Simulation summary

Hf$_4$CN$_3$ [P-3m1, no. 164] (lattice parameters set to Nb$_4$CN$_3$ values) was studied in r²SCAN+SOC, where its N(E) within ~0.2 eV of E$_F$ equals 0.254 states/eV per atom. Within r2SCAN, AgYSe$_2$ [C2/m, no. 12] is found to have a formation energy per atom of -1.4 eV/atom. Within MACE-MPA-0+D3(BJ) (machine-learned potential), PtN$_2$O$_2$ [R-3m, no. 166] is found to have a G$_H$ of 28.65 GPa, a modulus of elasticity (Hill average) of 72.57 GPa, a C11 of 193.9 GPa, a C12 of 64.99 GPa, a C13 of 2.06 GPa and a C33 of 54.30 GPa. InSBr [C2/m] was studied in BEEF-vdW (remark: without LO-TO splitting), where its highest optical phonon frequency at Γ equals 292 cm^-1. ZnPtHf [P-62m, no. 189] was studied in PBEsol, where its formation energy per atom equals -0.8 eV/atom. cubic Laves phase Co$_2$Ti (shear strain of +5.4% between the [001] and [110] directions) was studied in SG4, where its N(E) within ~0.2 eV of E$_F$ equals 1.401 states/eV per atom, its elastic strain energy equals 14.81 meV atom⁻¹ and its shear stress σ$_s$ equals 7.420 GPa. Al$_{10}$ReMn [Imm2, no. 44] was studied in AM05, where its volume equals 14 Å3/atom. Within TASK, CsRbZnSe [F-43m] (on the lattice of CsRbZnTe) is found to have a calculated direct band gap of 2.924 eV.